Simulation summary

With transition-state theory on optB88-vdW//r²SCAN+rVV10 (no better than guessing on published processes), we obtain for the initial uptake of (2,4-dimethylpentadienyl)(ethylcyclopentadienyl)ruthenium after the inhibitor bis(dimethylamino)dimethylsilane (100 Pa; a full layer wherever it stays) on adsorbate-free TiN(100) versus a-Si3N4 with coverages of 4.3 NH2 nm⁻² and 4.3 NH nm⁻² (precursor at 10 Pa) (remark: r2SCAN+rVV10 missed its lab check on sticking probabilities; first steps on ideal surfaces, not a film's selectivity; one patch of a glass that a learned potential made; the limits are for a further step that takes 1 s or no time; the slab has a lower form; this approach missed its lab check on selectivity; uptake on Si3N4 may be too low; uptake on TiN(100) may be too low) a lower limit of log10 of the uptake rate on TiN(100) over that on Si3N4 (350 °C) of 1.1 and a upper limit of log10 of the uptake rate on TiN(100) over that on Si3N4 (350 °C) of 4.6.